Q: What does r2SCAN give for tetragonal Ca$_2$NSrZn (space group P4/mmm)?
A: The density of states within about 0.4 eV of the Fermi level is 0.649 states/eV per atom.

Task: estimate the SevenNet-0 (machine-learned potential) result for a neutral La vacancy (14-fold site) in La3Pt2Pd2Ge4 (space group Immm) (33-atom cell, from the pure elements).
Answer: formation energy 3.61 eV

Task: estimate the PBEsol result for an orthorhombic IrTiV$_2$(110) slab (space group Ama2) (5.9-Å-thick slab).
Answer: work function 4.13 eV

Task: estimate the r²SCAN+D3(BJ) result for Ba2In5Al3 (space group P-4m2).
Answer: density of states within about 0.4 eV of the Fermi level 0.270 states/eV per atom